hexagonal BN, complex of the N vacancy and Be substituting for B, expt. lattice, Q = +2 / r2SCAN meta-GGA (remark: such values missed their lab check, which had only other elements) / initial-state B 1s binding-energy shift from the perfect crystal (one atom 1.6 Å from the defect's centre): 3.66 eV / initial-state B 1s binding-energy shift from the perfect crystal (one atom 2.3 Å from the defect's centre): 1.27 eV / initial-state B 1s binding-energy shift from the perfect crystal (one atom 2.6 Å from the defect's centre): 3.78 eV / initial-state B 1s binding-energy shift from the perfect crystal (one atom 3.0 Å from the defect's centre, the lower in value of 2 sorts there): 2.36 eV / initial-state B 1s binding-energy shift from the perfect crystal (one atom 3.0 Å from the defect's centre, the higher in value of 2 sorts there): 2.50 eV / initial-state B 1s binding-energy shift from the perfect crystal (one atom 3.2 Å from the defect's centre): 1.62 eV